{"compound": "Nb₂Ge", "space_group": "I4/mcm", "method": "r²SCAN", "net moment [μB per atom]": 0.00}
{"compound": "CaSb2S4", "space_group": "C2/m", "method": "r²SCAN+rVV10", "energy of formation [eV per atom]": -0.90}
{"compound": "Lu₃BiIn₄Te₆Se₂", "space_group": "R3̄m", "method": "r²SCAN", "net moment [μB per atom]": 0.00}
{"compound": "TlCuHfSe₃", "space_group": "Cmcm", "method": "r²SCAN", "volume [Å³ per atom]": 23.9}
{"compound": "CsIn₅Te₈", "space_group": "I4̄m2", "system": "temperature: 300", "method": "Boltzmann equation in PET-MAD, on a structure that the potential relaxed and DFT didn't", "mean lattice thermal conductivity at 300 K by the Boltzmann equation in a learned potential [W/(m K)]": 0.59, "lattice thermal conductivity in its best direction at 300 K by the Boltzmann equation in a learned potential [W/(m K)]": 0.72, "lattice thermal conductivity in its worst direction at 300 K by the Boltzmann equation in a learned potential [W/(m K)]": 0.52, "ratio of the best direction's lattice thermal conductivity to the worst's at 300 K by the Boltzmann equation in a learned potential": 1.38, "mean lattice thermal conductivity with one isotope of each element at 300 K by the Boltzmann equation in a learned potential [W/(m K)]": 0.59, "mean width of the phonons, as a share of their frequency, at 300 K by the Boltzmann equation in a learned potential [%]": 2.02}
{"compound": "La₂CuGe₃", "space_group": "P6̄m2", "method": "r²SCAN", "energy of formation [eV per atom]": -0.75}
{"compound": "CuBe₂O₃", "space_group": "P4₂/mmc", "method": "r²SCAN+U", "shear modulus [GPa]": 82, "Young's modulus [GPa]": 218}
{"compound": "V₂RhIr", "space_group": "Amm2", "method": "r²SCAN", "energy of formation [eV per atom]": -0.53}
{"compound": "LiAl₂O₄H", "space_group": "R3̄m", "method": "r²SCAN", "density [g/cm³]": 3.30, "energy above competing phases [meV/atom]": 63, "cohesive energy [eV/atom]": 5.48}
{"compound": "InWO4", "space_group": "Pnma", "method": "r²SCAN", "bulk modulus [GPa]": 22}
{"compound": "Ta4O7F5", "space_group": "C2/m", "method": "r²SCAN", "density [g/cm³]": 6.29, "energy above competing phases [meV/atom]": 12, "cohesive energy [eV/atom]": 6.76, "states at Fermi level [per eV per atom]": 0.25}
{"compound": "Ba₇Cd₂Zn₄Hf₄O₂₁", "space_group": "Cmmm", "method": "r²SCAN", "electronic permittivity by r2SCAN": 4.22}
{"compound": "Zr₅AlSi₂N", "space_group": "C2/c", "method": "r²SCAN", "net moment [μB per atom]": 0.00}
{"compound": "Ba₅Bi₆O₁₈", "space_group": "R3m", "method": "r²SCAN", "width of the clear window above the lowest plasmon [eV]": 0.17, "width of the hyperbolic range of photon energy [eV]": 0.66, "chroma C*": 5, "lightness L*": 42, "redness a*": -1, "yellowness b*": -5}
{"compound": "Ca₃SnTe₄", "space_group": "P4/mmm", "method": "r²SCAN+rVV10", "volume [Å³ per atom]": 32.0}
{"compound": "Heusler Ru2TiSn", "space_group": "Fm-3m", "method": "r²SCAN+rVV10", "shear modulus [GPa]": 127, "Young's modulus [GPa]": 322}
{"compound": "Hf₃VB₈(112̄8) slab", "space_group": "P6/mmm", "method": "r²SCAN", "work function [eV]": 4.14}
{"compound": "Ru₂B", "space_group": "P6₃/mmc", "system": "spin-orbit: if heavy", "method": "r²SCAN with the coupling to phonons", "Sommerfeld coefficient γ in r2SCAN, with any correction for spin-orbit coupling [mJ/(mol K²)]": 3.78}
{"compound": "BiNOF6", "space_group": "R3", "method": "the Bethe-Salpeter equation for an X-ray absorption spectrum (on r²SCAN's bands)", "cross-section at the first peak of the O K edge by the Bethe-Salpeter equation [Mb]": 10.54}
{"compound": "ZnGa₅O₈", "space_group": "F4̄3m", "method": "r²SCAN", "contrast of the reflectance between polarisations at 633 nm [points]": 0, "mean ε2 of the transitions between bands from 800 to 2500 nm": 1.8, "mean absorption of a small sphere in water from 700 to 1350 nm [μm² per μm³]": 28.5, "mean absorption of a small sphere in water from 400 to 700 nm [μm² per μm³]": 6.2}
{"compound": "CuZn₂ScO₄", "space_group": "P3̄m1", "method": "r²SCAN", "volume [Å³ per atom]": 12.2}
{"compound": "Sn₃IrF₃", "space_group": "R3m", "method": "r²SCAN+rVV10", "density [g/cm³]": 7.38, "cohesive energy [eV/atom]": 4.65}
{"compound": "LiHfIrSi", "space_group": "F4̄3m", "system": "temperature: 300", "method": "Boltzmann equation in PET-MAD, on a structure that the potential relaxed and DFT didn't", "mean lattice thermal conductivity at 300 K by the Boltzmann equation in a learned potential [W/(m K)]": 4.98, "lattice thermal conductivity in its best direction at 300 K by the Boltzmann equation in a learned potential [W/(m K)]": 4.98, "lattice thermal conductivity in its worst direction at 300 K by the Boltzmann equation in a learned potential [W/(m K)]": 4.98, "ratio of the best direction's lattice thermal conductivity to the worst's at 300 K by the Boltzmann equation in a learned potential": 1.00, "mean lattice thermal conductivity with one isotope of each element at 300 K by the Boltzmann equation in a learned potential [W/(m K)]": 5.02, "mean width of the phonons, as a share of their frequency, at 300 K by the Boltzmann equation in a learned potential [%]": 1.45}
{"compound": "corundum-type Co₄Nb₂O₉", "system": "temperature: 300", "method": "HSE", "remark": "without scattering by spins", "lattice thermal conductivity in its best direction at 300 K by the Boltzmann equation in HSE06 [W/(m K)]": 4.09, "mean lattice thermal conductivity with one isotope of each element at 300 K by the Boltzmann equation in HSE06 [W/(m K)]": 4.04, "lattice thermal conductivity along a at 300 K by the Boltzmann equation in HSE06 [W/(m K)]": 4.00, "lattice thermal conductivity along b at 300 K by the Boltzmann equation in HSE06 [W/(m K)]": 4.00, "lattice thermal conductivity along c at 300 K by the Boltzmann equation in HSE06 [W/(m K)]": 4.09}
{"compound": "Mg₃Zr₁₂N₁₆", "space_group": "R3̄m", "method": "r²SCAN", "net moment [μB per atom]": 0.00}
{"compound": "Ba6HfO8", "space_group": "Fm-3m", "method": "r²SCAN", "lattice thermal conductivity in its best direction at 300 K by the Boltzmann equation in r2SCAN [W/(m K)]": 1.84}
{"compound": "Ge₂Te₃(011̄5) slab", "space_group": "R3̄m", "method": "r²SCAN+rVV10", "work function [eV]": 5.16}
{"compound": "ScZrNb₄Cu₃", "space_group": "P4/nmm", "method": "linear response in PBEsol", "electron-phonon coupling λ": 1.01}
{"compound": "BiZn₄Sb₇O₁₆", "space_group": "P1", "method": "Meep, on r²SCAN+rVV10 with the gap of HSE06", "wire-grid extinction ratio at 193 nm [dB]": 32.4, "wire-grid transmittance at 193 nm [%]": 29}
{"compound": "LiMoAsO₄F₂", "space_group": "P2₁2₁2", "method": "DD-r²SCANH with spin-orbit coupling", "theoretical band gap [eV]": 4.77}
{"compound": "SbTe₄", "space_group": "R3̄m", "method": "G0W0 from r²SCAN", "lifetime of electrons at 2 eV by G0W0 [fs]": 6.1, "inelastic mean free path of electrons at 2 eV by G0W0 [nm]": 4.9, "inelastic mean free path of electrons at 5 eV by G0W0 [nm]": 4.0, "lifetime of holes at 2 eV by G0W0 [fs]": 6.5, "inelastic mean free path of holes at 2 eV by G0W0 [nm]": 7.9}
{"compound": "KAg₂PS₄", "space_group": "I4̄2m", "method": "revTPSS", "energy of formation [eV per atom]": -0.43}